First-principles data

formula, system, functional, remark, stable charge from the valence band maximum to the conduction band minimum of Si0.75Ge0.25 [e]
N dangling bond (backed by two Si) with S in place of the N near the interface of nitrided SiO2 on Si0.75Ge0.25(110) strained to Si, 0.2 Å into the Si0.75Ge0.25 from interface 2, HISS, one site in one model; shallow levels aren't counted, 0.00